DFT results

When ZrMoTe4 [Pmmn] is calculated with r²SCAN+rVV10, the volume is 27.9 Å³/atom.

We ran SCAN on CsK2As [Fm-3m] and found that its theoretical band gap is 1.44 eV.

When trigonal Ga1 In2 N3 [P-3m1, no. 164] (+1.5% [0001] uniaxial strain) is calculated with GW (G0W0@HSE06), the theoretical band gap is 1.45 eV.

When tetragonal In1 La1 Si1 Zn2 [I4mm, no. 107] (at the lattice parameters of Mg2LaInSi) is calculated with PBEsol, the resistivity times mean free path, ρλ (along c) is 12.87 10⁻¹⁶ Ω m².

We ran r2SCAN on trigonal C1 N2 Nb6 [P-31m, no. 162] and found that its phonon-limited resistivity at 300 K is 26.2 μΩ cm.

We ran PBEsol on GaIn4P2As3 [Imm2] (+2% biaxial strain in the (001) plane) and found that its energy relative to the unstrained cell is 5.207 meV/atom and its mean in-plane stress, positive in tension is 1.563 GPa.

We ran HSE06 on tetragonal Hg1 Na2 S2 [I4/mmm, no. 139] and found that its mean electron mass is 0.35 m_e.

We ran PET-OMAD-S (machine-learned potential) on trigonal B2 Ga1 N1 P2 [P3m1, no. 156] (remark: without LO-TO splitting) and found that its top optical phonon is 892 cm-1.

When cubic P1 Rh1 Zr1 [F-43m, no. 216] is calculated with PBEsol, the energy of formation is -1.09 eV/atom.

When monoclinic Cs1 La2 Na1 Te4 [P2/m, no. 10] is calculated with GW (G0W0@PBE), the theoretical smallest direct gap is 2.299 eV.

When BaAgZnIn [R3m] is calculated with PBEsol, the density of states within about 0.2 eV of the Fermi level is 0.732 states/eV per atom and the mean Fermi velocity is 3.999 10⁵ m/s.

When RbLiSnCl6 [P312] (at 1 GPa) is calculated with PBEsol, the volume is 27.8 Å³/atom.

We ran HSE06 on BaAg2Sn2 [I4/mmm] (-1.5% biaxial strain in the (100) plane) and found that its density of states within about 0.2 eV of the Fermi level is 0.334 states/eV per atom, its energy relative to the unstrained cell is 4.092 meV/atom and its mean in-plane stress, positive in tension is -1.668 GPa.

When rhombohedral Cu1 Ge1 Sb1 Te1 [R3m, no. 160] (sheared by +3.6% between the [0001] and [11-20] axes) is calculated with r2SCAN (remark: without LO-TO splitting), the top optical phonon is 236 cm-1.

We ran PET-OMAD-S (machine-learned potential) on gamma-titanium aluminide and found that its shear modulus (Hill average) is 62.60 GPa, its Young's modulus (Hill average) is 157.1 GPa, its elastic constant C11 is 171.3 GPa, its elastic constant C12 is 59.09 GPa, its elastic constant C13 is 83.79 GPa and its elastic constant C33 is 167.8 GPa. As measured, TiAl (L1_0, P4/mmm) has a Young's modulus of 173 GPa (298 K). As measured, TiAl (γ, P4/mmm) has a shear modulus of 70.1 GPa.

We ran r2SCAN on tetragonal Cs1 Li2 Rb1 S2 [P4mm, no. 99] and found that its mean lattice thermal conductivity at 300 K is 1.725 W/(m K), its lattice thermal conductivity across the c axis at 300 K is 2.155 W/(m K), its lattice thermal conductivity along the c axis at 300 K is 0.865 W/(m K) and its mean lattice thermal conductivity at 300 K with a single isotope of each element is 1.735 W/(m K).

We ran SevenNet-l3i5 (machine-learned potential) on tetragonal In2 Ir1 [P4/mmm, no. 123] (remark: doubtful: it relaxed to a cell whose proportions differ from the given one's by over 8%) and found that its volume is 21.7 Å³/atom.

We ran r²SCAN+D3(BJ) on trigonal Bi1 Se3 Si1 [P-31m, no. 162] and found that its energy of formation is -0.48 eV/atom.

We ran HISS on tetragonal Ca1 Ge1 N1 [P4/nmm, no. 129] (+2% [001] uniaxial strain) and found that its lowest optical phonon at the zone centre (negative if imaginary) is 134.8 cm⁻¹.

When rhombohedral Be1 Cd1 S4 Zn2 [R3m, no. 160] (+1.5% biaxial strain parallel to (0001)) is calculated with PBEsol, the volume is 19.6 Å³/atom.

When tetragonal Cs2 H4 Pd1 [P42/mnm, no. 136] is calculated with r2SCAN, the mean electronic relative permittivity is 2.787, the long-wavelength refractive index (mean over directions) is 1.669 and the birefringence (extraordinary less ordinary index) is 0.016.

We ran MS-B86bl on Ga4NSb2As [I-42m] and found that its volume is 22.4 Å³/atom.

We ran WC on rhombohedral Ga1 H1 Na1 [R-3m, no. 166] and found that its volume is 17.2 Å³/atom.

When monoclinic Ge1 Hg1 Li2 S2 Te2 [C2, no. 5] is calculated with r2SCAN, the mean electron mass is 0.18 m_e.